Calculated properties

With RPBE ΔSCF on r2SCAN+rVV10 geometries, we obtain for a C atom (bonded to F, and to 3 Ru of the surface) of intact adsorbed CF on bare Ru(0001) (coverage 0.99 per nm²) (remark: its lab check passed, but had no case like this) a core-level C 1s binding energy (from the Fermi level, calibrated to one measured line) of 284.88 eV.